Simulation summary

Crystal; Space group; Case; Theory; Remark; Result
amorphous Ga-Zn oxide (Ga:Zn = 1:1); -; "O atom (of a hydroxyl; neighbours Ga at 1.87 Å (which has 4 O), Zn at 2.00 Å (4 O); H at 0.966 Å; 0.97 Å from the defect) at interstitial H (charge +1; as a hydroxyl; nearest metals Ga at 2.4 Å, Zn at 2.6 Å, Ga at 3.2 Å, Zn at 3.4 Å and Zn at 3.6 Å)"; HSE06 ΔSCF on r²SCAN geometries; "a learned potential made the glass; includes a lasting rearrangement of the glass; without the cell's charged background, about 0.2 eV higher per unit of positive charge"; O 1s core-level binding energy shift relative to the O average in the defect-free film 1.62 eV
amorphous HfO2 on amorphous In2O3; -; "O atom (bonded to 1 S at 1.64 Å and 2 Hf at 2.10 to 2.29 Å; bonded to the added S; 1.7 Å into the amorphous HfO2 from the interface) at an O vacancy with added S (charge +2; 2.6 Å into the amorphous HfO2 from the interface) in a stack"; PBEsol ΔSCF on HSE06 geometries; "atoms' shifts narrowly missed their lab check; one small model of the interface; includes a wider rearrangement of the stack"; "defect-induced shift in the O 1s binding energy of the same atom 2.27 eV; O 1s core-level shift in the initial-state approximation, with respect to the same atom in the absence of the defect 2.10 eV; final-state (screening) contribution to the O 1s binding energy shift relative to the same atom in the defect-free structure 0.17 eV"
In-Ga-Zn oxide (amorphous, 1:2:1 metal atomic ratio); -; "O atom (of a hydroxyl; neighbours Ga at 1.89 Å (which has 5 O), Ga at 2.05 Å (5 O); H at 1.001 Å; 1.0 Å from the defect) at interstitial H (charge +1; as a hydroxyl; nearest metals Ga at 2.4 Å, Ga at 2.4 Å, Zn at 2.6 Å, Zn at 2.7 Å and In at 2.8 Å)"; HSE06 ΔSCF on r²SCAN geometries; "a learned potential made the glass; without the cell's charged background, about 0.2 eV higher per unit of positive charge"; O 1s core-level binding energy shift relative to the O average in the defect-free film 1.25 eV
amorphous oxide of Ga and Zn in the atomic ratio 5:1; -; "O atom (of a hydroxyl; neighbours Ga at 1.92 Å (which has 5 O), Ga at 1.95 Å (4 O); H at 0.989 Å; 0.99 Å from the defect) at interstitial H (charge +1; as a hydroxyl; nearest metals Ga at 2.4 Å, Ga at 2.4 Å, Ga at 2.4 Å, Ga at 2.5 Å and Ga at 2.9 Å)"; r²SCAN ΔSCF; "a learned potential made the glass; without the cell's charged background, about 0.2 eV higher per unit of positive charge"; O 1s core-level binding energy shift relative to the O average in the defect-free film 1.63 eV
β-Si3N4(0001) (6.0 NH2/nm², 6.0 NH/nm²); -; "O atom (in a molecule with no bond to the surface; bonded to H and C; donating an H bond to O) of intact adsorbed 2,2,6,6-tetramethyl-3,5-heptanedione (enol), coverage 0.67 × 10¹⁴ cm⁻²"; HSE06 ΔSCF on r²SCAN+rVV10 geometries; not checked against measurements; core-level O 1s binding-energy shift (relative to O bonded to H and C in gaseous Hthd) -0.65 eV
amorphous HfO2 film on amorphous SiO2; -; "O atom (bonded to 4 Hf at 2.06 to 2.65 Å; 2.5 Å from the defect's centre; 5.2 Å into the amorphous HfO2 from the interface) at interstitial H (charge +1; 4.0 Å into the amorphous HfO2 from the interface) in a stack"; PBEsol ΔSCF on HSE06 geometries; "atoms' shifts narrowly missed their lab check; one small model of the interface; includes a wider rearrangement of the stack"; "defect-induced shift in the O 1s binding energy of the same atom -0.08 eV; O 1s core-level shift in the initial-state approximation, with respect to the same atom in the absence of the defect -0.04 eV; final-state (screening) contribution to the O 1s binding energy shift relative to the same atom in the defect-free structure -0.04 eV"
OH-terminated amorphous SiO2 (4.1 OH nm⁻²); -; "O atom (in C4H11O2Si; bonded to C and Si) of the adsorbed product of the step O-Si(nPr)(OMe)2* + H2O → O-Si(nPr)(OH)(OMe)* + MeOH (earlier: Si(nPr)(OMe)3 binds at O-H and loses OMe as MeOH), coverage 0.69 × 10¹⁴ cm⁻²"; PBEsol ΔSCF on r²SCAN+rVV10 geometries; "not checked against measurements; one small patch, and a learned potential made the glass; the surface is metastable, as it has a lower form; the product may have lower forms"; core-level O 1s binding-energy shift (relative to O bonded to C and Si in gaseous Si(nPr)(OMe)3) -0.03 eV
cubic Y2O3; Ia-3; vanadium (V, which isn't a vacancy) on Y's site, charge +2, on the Y site with 6 O at 2.25 to 2.33 Å, atom: O with 1 V at 1.77 Å and 3 Y at 2.49 to 2.55 Å, 1.8 Å from the defect; HSE06 ΔSCF on r²SCAN geometries; such values missed their lab check; binding-energy shift of the O 1s photoemission peak from its position in the defect-free material 1.78 eV
clean Ta(110) surface; -; "O atom (bonded to C, and to 3 Ta of the surface; one of 4 alike) of intact adsorbed Mo(CO)6, coverage 0.81 × 10¹⁴ cm⁻²"; r²SCAN ΔSCF on r²SCAN+rVV10 geometries; not checked against measurements; "core-level shift (CLS) of O 1s, after addition of the surface's pre-adsorption work function, with respect to O bound to C in the free hexacarbonylmolybdenum(0) molecule -2.70 eV; initial-state part of the O 1s shift (relative to O bonded to C in gaseous hexacarbonylmolybdenum, after adding the adsorbate-free surface's work function) 0.27 eV; final-state (screening) part of the O 1s shift (relative to O bonded to C in gaseous hexacarbonylmolybdenum, after adding the adsorbate-free surface's work function) -2.97 eV"
amorphous oxide of In and Ga in the atomic ratio 1:5; -; "O atom (neighbours Ga at 1.83 Å (which has 4 O), Ga at 1.95 Å (5 O), In at 2.07 Å (4 O); 2.74 Å from the defect) at an O vacancy (charge +2; the missing O was bonded to 1 In and 2 Ga; nearest metals Ga at 2.2 Å, Ga at 2.4 Å, Ga at 2.8 Å, Ga at 2.8 Å and In at 2.9 Å)"; LAK ΔSCF on r²SCAN geometries; "not checked against measurements; a learned potential made the glass; without the cell's charged background, about 0.2 eV higher per unit of positive charge"; O 1s core-level binding energy shift relative to the O average in the defect-free film 0.45 eV
amorphous HfO2 film on a monolayer of MoS2; -; "O atom (bonded to 1 O at 1.46 Å and 2 Hf at 2.25 to 2.26 Å; 0.0 Å from the defect's centre; 1.5 Å into the amorphous HfO2 from the interface) at an O dangling bond (backed by three Hf) (charge +1; 1.5 Å into the amorphous HfO2 from the interface) in a stack"; PBEsol ΔSCF on HSE06+D3(BJ) geometries; "atoms' shifts narrowly missed their lab check; one small model of the interface; the defect has rebonded away from its first site"; "defect-induced shift in the O 1s binding energy of the same atom 1.19 eV; O 1s core-level shift in the initial-state approximation, with respect to the same atom in the absence of the defect 2.07 eV; final-state (screening) contribution to the O 1s binding energy shift relative to the same atom in the defect-free structure -0.88 eV"
amorphous Ga2O3; -; "O atom (neighbours Ga at 1.81 Å (which has 4 O), Ga at 1.86 Å (5 O), Ga at 2.08 Å (4 O); 2.18 Å from the defect) at an O vacancy (charge 0; the missing O was bonded to 3 Ga; nearest metals Ga at 1.4 Å, Ga at 1.7 Å, Ga at 2.3 Å, Ga at 3.0 Å and Ga at 3.6 Å)"; r²SCAN ΔSCF; "not checked against measurements; a learned potential made the glass"; O 1s core-level binding energy shift relative to the O average in the defect-free film -0.32 eV
hydroxylated m-ZrO2(-111) slab with 4.5 bridge-bonded OH per nm² of surface; -; "O atom (in C3H9NOZr; bonded to H and Zr, and to Zr of the surface) of the adsorbed product of the step (O)2Zr(NEtMe)2* + H2O → (O)2Zr(NEtMe)(OH)* + HNEtMe (earlier: Zr(NEtMe)4 binds at O-H and loses NEtMe as HNEtMe, then the grafted group loses NEtMe as HNEtMe to another O-H), coverage 0.75 × 10¹⁴ cm⁻²"; HSE06 ΔSCF on r²SCAN+rVV10 geometries; "not checked against measurements; the product may have lower forms"; O 1s BE shift from O with 2 bonded H neighbors in H2O vapor -3.96 eV
amorphous oxide of In and Zn in the atomic ratio 5:1; -; "O atom (neighbours In at 2.15 Å (which has 5 O), In at 2.19 Å (6 O), In at 2.19 Å (6 O), In at 2.38 Å (6 O); 3.39 Å from the defect) at an O vacancy holding one H (charge +1; as H on metal; the missing O was bonded to 2 In and 1 Zn; nearest metals Zn at 1.9 Å, In at 2.2 Å, In at 2.6 Å, Zn at 2.7 Å and In at 3.3 Å)"; r²SCAN ΔSCF; "not checked against measurements; a learned potential made the glass; includes a lasting rearrangement of the glass; without the cell's charged background, about 0.2 eV higher per unit of positive charge"; O 1s core-level binding energy shift relative to the O average in the defect-free film -0.21 eV
clean Ru(0001) surface; -; O atom (bonded to C and Ti) of intact adsorbed Ti(OiPr)4, coverage 0.63 × 10¹⁴ cm⁻²; RPBE ΔSCF on r²SCAN+rVV10 geometries; "not checked against measurements; a charge-transfer final state, so the main line may lie higher"; core-level O 1s binding-energy shift (relative to O bonded to C and Ti in gaseous Ti(OiPr)4, after adding the adsorbate-free surface's work function) -0.06 eV
In-Ga-Zn oxide (amorphous, 1:1:2 metal atomic ratio); -; O atom (neighbours Zn at 1.90 Å (which has 4 O), Zn at 2.02 Å (4 O), In at 2.11 Å (6 O), In at 2.20 Å (6 O)), no defects, quench #7; HSE06 ΔSCF on r²SCAN geometries; "not checked against measurements; a learned potential made the glass"; O 1s core-level binding energy shift relative to the O average in the defect-free film -0.13 eV
nitrided SiO2 on Si(001); -; "O atom (bonded to 2 Si at 1.62 Å with an angle of 131°; 3.5 Å from the defect's centre; 2.0 Å into the amorphous SiO2 from the interface) at a Si dangling bond (backed by three Si) with added Cl (charge 0; 0.4 Å into the Si from the interface) in a stack"; HSE06 ΔSCF; "atoms' shifts narrowly missed their lab check; one small model of the interface"; defect-induced shift in the O 1s binding energy of the same atom -0.14 eV
In-Ga-Zn oxide (amorphous, 2:3:1 metal atomic ratio); -; O atom (neighbours Ga at 1.92 Å (which has 4 O), Ga at 1.97 Å (5 O), Ga at 1.98 Å (4 O), In at 2.43 Å (6 O)), no defects, quench #6; r²SCAN ΔSCF; "not checked against measurements; a learned potential made the glass"; O 1s core-level binding energy shift relative to the O average in the defect-free film 0.54 eV
SiO2 on unstrained Si0.75Ge0.25(001); -; "O atom (bonded to 2 Si at 1.61 to 1.69 Å with an angle of 116°; 3.0 Å from the defect's centre; 0.4 Å into the amorphous SiO2 from the interface) at a Ge dangling bond (backed by two Si and one Ge) (charge -1; 1.0 Å into the Si0.75Ge0.25 from the interface) in a stack"; HSE06 ΔSCF; "atoms' shifts narrowly missed their lab check; one small model of the interface; the alloy is an ordered stand-in"; defect-induced shift in the O 1s binding energy of the same atom -0.61 eV
SiO2 on 4H-SiC(0001) and (000-1); -; "O atom (bonded to 2 Si at 1.59 to 1.64 Å with an angle of 168°; 2.8 Å from the defect's centre; 2.6 Å into the amorphous SiO2 from the interface at the Si face (0001) of 4H-SiC) at a Si dangling bond (backed by three C) with added SH (charge 0; 0.8 Å into the amorphous SiO2 from the interface at the Si face (0001) of 4H-SiC) in a stack"; r²SCAN ΔSCF on HSE06 geometries; "atoms' shifts narrowly missed their lab check; one small model of the interface"; O 1s core-electron binding energy shift (ΔCEBE), zeroed at the interior average of the amorphous SiO2 film without the defect -0.91 eV
SiO2 on InGaZnO4 (both amorphous, model 2); -; "O atom (bonded to 2 Ga at 1.90 to 1.94 Å, 1 In at 2.17 Å and 1 Zn at 2.28 Å; 2.9 Å from the defect's centre; 1.7 Å into the amorphous InGaZnO4 from the interface) at an O vacancy with added N (charge -1; 2.2 Å into the amorphous InGaZnO4 from the interface) in a stack"; HSE06 ΔSCF; "atoms' shifts narrowly missed their lab check; one small model of the interface; includes a wider rearrangement of the stack"; O 1s core-electron binding energy shift (ΔCEBE), zeroed at the interior average of the amorphous InGaZnO4 film without the defect -0.18 eV
OH-terminated amorphous InGaZnO4 (6.9 OH nm⁻²); -; "O atom (in C3H7AlO; bonded to C and Al, and to Ga of the surface) of the adsorbed product of the step O-H* + O-AlMe(OiPr)* → (O)2Al(OiPr)* + CH4 (earlier: AlMe2(OiPr) monomer binds at O-H and loses Me as CH4), coverage 0.86 × 10¹⁴ cm⁻²"; PBEsol ΔSCF on r²SCAN+rVV10 geometries; "not checked against measurements; one small patch, and a learned potential made the glass; the surface is metastable, as it has a lower form; the product may have lower forms"; O 1s core-electron binding energy shift (ΔCEBE) from O bonded to both C and Al in an isolated (CH3)2AlOCH(CH3)2 molecule 0.11 eV
amorphous HfO2 on amorphous In3GaZn2O8; -; "O atom (bonded to 2 In at 2.15 to 2.17 Å and 2 Hf at 2.22 to 2.33 Å; 4.5 Å from the defect's centre; 0.8 Å into the amorphous In3GaZn2O8 from the interface) at an O vacancy (charge +2; 0.1 Å into the amorphous HfO2 from the interface) in a stack"; r²SCAN ΔSCF on HSE06 geometries; "atoms' shifts narrowly missed their lab check; one small model of the interface; includes a wider rearrangement of the stack; atoms move off their sites"; O 1s core-electron binding energy shift (ΔCEBE), zeroed at the interior average of the amorphous In3GaZn2O8 film without the defect 0.26 eV
amorphous Al2O3 film on amorphous SiO2; -; "O atom (bonded to 2 Si at 1.61 to 1.63 Å with an angle of 151°; 3.6 Å from the defect's centre; 5.4 Å into the amorphous SiO2 from the interface) at interstitial H (charge +1; 3.3 Å into the amorphous SiO2 from the interface) in a stack"; HSE06 ΔSCF; "atoms' shifts narrowly missed their lab check; one small model of the interface"; defect-induced shift in the O 1s binding energy of the same atom 0.79 eV
amorphous HfO2 film on amorphous InGaZnO4; -; "O atom (bonded to 3 Hf at 2.03 to 2.24 Å; 2.5 Å from the defect's centre; 3.3 Å into the amorphous HfO2 from the interface) at an O vacancy (charge 0; 1.9 Å into the amorphous HfO2 from the interface) in a stack"; PBEsol ΔSCF on HSE06 geometries; "atoms' shifts narrowly missed their lab check; one small model of the interface; includes a wider rearrangement of the stack; atoms move off their sites; the carrier is trapped on other atoms nearby"; "O 1s core-electron binding energy shift (ΔCEBE), zeroed at the interior average of the amorphous HfO2 film without the defect -0.20 eV; ΔE_init(O 1s) relative to the mean binding energy inside defect-free a-HfO2 -0.11 eV; final-state contribution to the O 1s core-level shift relative to the mean line inside defect-free amorphous HfO2 -0.09 eV"
TiN(001)/monoclinic ZrO2(010)/TiN(001) capacitor with excess oxygen (5.5 atoms/nm²); -; "O atom (bonded to 1 B at 1.35 Å, 1 Zr at 1.97 Å and 1 Ti at 2.13 Å; bonded to the added B; 1.7 Å into the monoclinic ZrO2(010) from the electrode's outer plane) at interstitial B (1.2 Å outside the electrode's outer plane) in a stack"; r²SCAN ΔSCF; "atoms' shifts narrowly missed their lab check; one small model of the interface; includes a wider rearrangement of the stack"; defect-induced shift in the O 1s binding energy of the same atom 1.80 eV
In-Ga-Zn oxide (amorphous, 4:1:1 metal atomic ratio); -; "O atom (of a hydroxyl; neighbours Ga at 1.94 Å (which has 4 O), In at 2.20 Å (3 O), In at 2.32 Å (6 O); H at 1.019 Å; 1.02 Å from the defect) at interstitial H (charge -1; as a hydroxyl; nearest metals Ga at 2.5 Å, Ga at 2.5 Å, In at 2.6 Å, In at 2.7 Å and In at 2.8 Å)"; HSE06 ΔSCF on r²SCAN geometries; "a learned potential made the glass; the structure isn't a minimum in HSE06; metals trap two of the electrons, and in HSE06 such forms are almost never as stable as charge +1; without the cell's charged background, about 0.2 eV higher per unit of positive charge"; O 1s core-level binding energy shift relative to the O average in the defect-free film 1.98 eV
amorphous HfO2 on amorphous InGaZn4O7; -; "O atom (bonded to 1 H at 1.00 Å, 1 Zn at 1.99 Å and 1 In at 2.08 Å; bonded to the added H; 2.1 Å into the amorphous InGaZn4O7 from the interface) at N on O's site with added H (charge +6; 4.0 Å into the amorphous InGaZn4O7 from the interface) in a stack"; r²SCAN ΔSCF on HSE06 geometries; "atoms' shifts narrowly missed their lab check; one small model of the interface; includes a wider rearrangement of the stack; an unsure alignment; atoms move off their sites"; defect-induced shift in the O 1s binding energy of the same atom 1.85 eV
HfO2/SiO2 on strained Si0.75Ge0.25(001) with the in-plane lattice constant of Si; -; "O atom (bonded to 2 Si at 1.62 to 1.66 Å with an angle of 137°; 3.0 Å from the defect's centre; 0.8 Å into the amorphous SiO2 from the Si0.75Ge0.25/SiO2 interface at the channel's lower face) at a Si dangling bond (backed by two Ge and one O) with added OH (charge 0; 0.4 Å into the amorphous SiO2 from the Si0.75Ge0.25/SiO2 interface at the channel's lower face) in a stack"; PBEsol ΔSCF on HSE06 geometries; "atoms' shifts narrowly missed their lab check; one small model of the interface; the alloy is an ordered stand-in"; "O 1s core-level shift (CLS) referenced to the mean binding energy within the a-SiO2 on the channel's upper side in the absence of the defect -0.48 eV; initial-state ΔE_B of O 1s relative to the mean line in amorphous SiO2 on the channel's upper surface without the defect 0.20 eV; relaxation (final-state) component of the O 1s BE shift with respect to the mean line in the undefected amorphous SiO2 on the channel's upper face -0.68 eV"
amorphous In-Ga-Zn oxide (In:Ga:Zn = 3:1:2); -; "O atom (neighbours Ga at 1.86 Å (which has 4 O), In at 2.08 Å (6 O), In at 2.20 Å (6 O); 2.85 Å from the defect) at an O vacancy holding one H (charge -1; as H on metal; the missing O was bonded to 1 In, 1 Ga and 2 Zn; nearest metals Ga at 2.0 Å, Zn at 2.1 Å, Zn at 2.1 Å, In at 2.5 Å and Ga at 3.3 Å)"; LAK ΔSCF on r²SCAN geometries; "not checked against measurements; a learned potential made the glass; it may ionize in a larger cell; metals trap two of the electrons, and in HSE06 such forms are almost never as stable as charge +1; without the cell's charged background, about 0.2 eV higher per unit of positive charge"; O 1s core-level binding energy shift relative to the O average in the defect-free film -0.25 eV
fluorinated monoclinic HfO2(-111) with a surface F density of 18.3 × 10¹⁴ cm⁻²; -; O atom (bonded to Mo) of intact adsorbed MoOCl4, coverage 0.76 × 10¹⁴ cm⁻²; HSE06 ΔSCF on r²SCAN+rVV10 geometries; "not checked against measurements; the surface is metastable, as it has a lower form"; O 1s core-level shift (CLS) from the line of O bound to Mo in gas-phase MoOCl4 -1.06 eV
amorphous Al2O3 film on amorphous InGa3Zn2O8; -; "O atom (bonded to 1 H at 0.97 Å, 1 Al at 1.81 Å, 1 Ga at 2.13 Å and 1 Zn at 2.22 Å; bonded to the added H; 0.3 Å into the amorphous InGa3Zn2O8 from the interface) at interstitial H (charge +1; 0.9 Å into the amorphous InGa3Zn2O8 from the interface) in a stack"; r²SCAN ΔSCF on HSE06 geometries; "atoms' shifts narrowly missed their lab check; one small model of the interface"; O 1s core-electron binding energy shift (ΔCEBE), zeroed at the interior average of the amorphous InGa3Zn2O8 film without the defect 1.97 eV